DFT-PBE predicts that tetragonal CdPbSe<sub>2</sub> in P-4m2, tetragonal has a heat of formation of -0.5 eV/atom.
PET-OMat-S (machine-learned potential) gives tetragonal YScIn<sub>2</sub>N<sub>4</sub> in I-4m2, tetragonal a heat of formation of -0.8 eV/atom.
DFT-r2SCAN gives LaRhSi3 in I4mm a heat of formation of -0.9 eV/atom.
LAK gives tetragonal InBSb<sub>2</sub> in P-4m2, tetragonal a heat of formation of 0.3 eV/atom.
DFT-PBEsol predicts that TaTiAl2 in P4/mmm (2 + 2 superlattice) has a heat of formation of -0.3 eV/atom.
DFT (LDA) predicts that L21 TiPd<sub>2</sub>Sn has a heat of formation of -0.6 eV/atom.
DFT-PBE gives cubic AuAgIn in F-43m, cubic a heat of formation of 0.0 eV/atom.
DFT-PBEsol gives TiNbC2 in I41/amd a heat of formation of -0.8 eV/atom.
AM05 predicts that trigonal TaMo<sub>2</sub> in P-3m1, trigonal has a heat of formation of -0.1 eV/atom.
DFT-PBE predicts that hexagonal MoSiC<sub>2</sub> in P6<sub>3</sub>mc, hexagonal (remark: doubtful: it includes the strain energy of another functional's geometry) has a heat of formation of 0.3 eV/atom.
vdW-DF-C09 predicts that tetragonal MgZn<sub>2</sub>Te<sub>3</sub> in I-4m2, tetragonal has a heat of formation of -0.4 eV/atom.
DFT-r2SCAN predicts that cubic In<sub>3</sub>W in Fm-3m, cubic has a heat of formation of 0.9 eV/atom.
AM05 predicts that rhombohedral sodium azide has a heat of formation of -0.1 eV/atom. Experimentally, it has a formation enthalpy of 22 kJ/mol (298 K).
DFT-r2SCAN gives tetragonal RhPtAl<sub>2</sub> in P4/mmm, tetragonal a heat of formation of -1.1 eV/atom.
DFT (LDA) predicts that rhombohedral Ba<sub>2</sub>NCl in R-3m, rhombohedral (remark: doubtful: it includes the strain energy of another functional's geometry) has a heat of formation of -1.5 eV/atom.
DFT-PBEsol predicts that tetragonal CaGaO in P4/nmm, tetragonal has a heat of formation of -1.8 eV/atom.